With r²SCAN, we obtain for BaSrPdAg (Amm2) (+2% biaxial strain in the (001) plane) an electronic DOS in a window of about ±0.2 eV centered on the Fermi energy of 0.511 states/eV per atom, a mean carrier speed at the Fermi energy of 4.878 10⁵ m/s, an E_strain of 3.799 meV atom⁻¹ and an avg. in-plane stress (+ = tension) of 0.949 GPa.
With HSE06, we obtain for Cu3Sn (Pm-3m) an electronic DOS in a window of about ±0.2 eV centered on the Fermi energy of 0.247 states/eV per atom and a mean carrier speed at the Fermi energy of 12.88 10⁵ m/s.
With r2SCAN+SOC, we obtain for Sc2ZrGa (P4/mmm) an electronic DOS in a window of about ±0.2 eV centered on the Fermi energy of 0.868 states/eV per atom and a mean carrier speed at the Fermi energy of 2.977 10⁵ m/s.
With HSE06, we obtain for Ca2IrAgC (P4/mmm) an electronic DOS in a window of about ±0.2 eV centered on the Fermi energy of 0.332 states/eV per atom, an arithmetic mean of the Voigt and Reuss shear moduli of 43.90 GPa, an aggregate Young's modulus Y (VRH) of 111.0 GPa, an elastic tensor component C11 of 126.3 GPa, an elastic tensor component C12 of 17.29 GPa and an elastic tensor component C13 of 25.06 GPa.
With WC, we obtain for NiCu2 (P-3m1) (+2.25% uniaxial strain along [11-20]) an electronic DOS in a window of about ±0.2 eV centered on the Fermi energy of 0.603 states/eV per atom and a mean carrier speed at the Fermi energy of 4.695 10⁵ m/s.
Calculations on ScCo4Au (F-43m) with GGA-PBEsol (remark: doubtful) yield an electronic DOS in a window of about ±0.2 eV centered on the Fermi energy of 1.299 states/eV per atom.
Calculations on TiRhCu4 (F-43m) with HISS yield an electronic DOS in a window of about ±0.2 eV centered on the Fermi energy of 0.581 states/eV per atom.
With HSE06, we obtain for RuCu2Ag (F-43m) an electronic DOS in a window of about ±0.2 eV centered on the Fermi energy of 0.355 states/eV per atom, a spin polarization P close to the Fermi level of -40.33 % and a highest spin magnetic moment among all atomic sites of 2.102 μB.
With AM05, we obtain for ZrIn6 (Fm-3m) an electronic DOS in a window of about ±0.2 eV centered on the Fermi energy of 0.515 states/eV per atom.
Calculations on HfTaTi2N4 (Pmm2) with r²SCAN yield an electronic DOS in a window of about ±0.2 eV centered on the Fermi energy of 0.418 states/eV per atom.
With MS-PBEl, we obtain for WNi4 (I4/m) (-1.2% uniaxial strain along [110]) an electronic DOS in a window of about ±0.2 eV centered on the Fermi energy of 0.927 states/eV per atom.
With LAK, we obtain for ScGe (Cmcm) an electronic DOS in a window of about ±0.2 eV centered on the Fermi energy of 0.456 states/eV per atom and a mean carrier speed at the Fermi energy of 5.013 10⁵ m/s.
With r2SCAN+SOC, we obtain for TaW2Ti2 (I4/mmm) (on the lattice of TaW2Mo2) an electronic DOS in a window of about ±0.2 eV centered on the Fermi energy of 1.251 states/eV per atom.
Calculations on dicobalt nitride (Co2N) (Pnnm) (+3.6% shear strain between [001] and [100]) with GGA-PBEsol yield an electronic DOS in a window of about ±0.2 eV centered on the Fermi energy of 0.878 states/eV per atom, an E_strain of 4.153 meV atom⁻¹ and a shear stress τ of 4.196 GPa.
Calculations on NbZn2Mg (P4/mmm) (on the lattice of NbZn2Al) with MS2 yield an electronic DOS in a window of about ±0.2 eV centered on the Fermi energy of 0.425 states/eV per atom and a mean carrier speed at the Fermi energy of 4.462 10⁵ m/s.
Calculations on In2AlNAs2 (P3m1) (on the lattice of In2AlNSb2) with rSCAN yield an electronic DOS in a window of about ±0.2 eV centered on the Fermi energy of 0.117 states/eV per atom.
With HSE06, we obtain for Cu3Al5 (Cmm2) (remark: doubtful) an electronic DOS in a window of about ±0.2 eV centered on the Fermi energy of 0.269 states/eV per atom.
With WC, we obtain for Mn2InAl (P4/mmm) an electronic DOS in a window of about ±0.2 eV centered on the Fermi energy of 0.414 states/eV per atom, a mean carrier speed at the Fermi energy of 4.334 10⁵ m/s, a spin polarization P close to the Fermi level of -20.97 % and a highest spin magnetic moment among all atomic sites of 2.397 μB.
With LDA, we obtain for ScTi2B6 (P6/mmm) an electronic DOS in a window of about ±0.2 eV centered on the Fermi energy of 0.194 states/eV per atom.
Calculations on MgNiSb (F-43m) (on the lattice of InNiSb) with r²SCAN yield an electronic DOS in a window of about ±0.2 eV centered on the Fermi energy of 0.527 states/eV per atom, a mean carrier speed at the Fermi energy of 6.296 10⁵ m/s, a highest spin magnetic moment among all atomic sites of 0.000 μB, a directionally averaged bare plasma frequency of 5.461 eV and a bulk resistivity × MFP, directional mean of 11.18 10⁻¹⁶ Ω m².
With r2SCAN+SOC, we obtain for HfZrMoCo (P4mm) an electronic DOS in a window of about ±0.2 eV centered on the Fermi energy of 0.842 states/eV per atom, a highest spin magnetic moment among all atomic sites of 1.275 μB and a largest magnitude of the atomic orbital moment μL of 0.059 μB.
With PBEsol+SOC, we obtain for famatinite-type Cu3AsSe4 (-0.8% uniaxial strain along [001]) an electronic DOS in a window of about ±0.2 eV centered on the Fermi energy of 0.302 states/eV per atom.
With OFR2, we obtain for CrB-type NbB (Cmcm) (-0.8% biaxial strain in the (001) plane) an electronic DOS in a window of about ±0.2 eV centered on the Fermi energy of 0.228 states/eV per atom, a mean carrier speed at the Fermi energy of 6.004 10⁵ m/s, an E_strain of 2.862 meV atom⁻¹ and an avg. in-plane stress (+ = tension) of -4.917 GPa.
With optB86b-vdW, we obtain for Sr2PtZn (R3m) an electronic DOS in a window of about ±0.2 eV centered on the Fermi energy of 0.573 states/eV per atom and a mean carrier speed at the Fermi energy of 4.842 10⁵ m/s.